Computed values

Crystal, Symmetry, Theory, Temperature of its mean structure's first change of symmetry in dynamics under a potential corrected by DFT [K]
monoclinic double perovskite Ba2NdNbO6, C2/m, "PET-OMat corrected by r2SCAN, by heating in classical dynamics", 262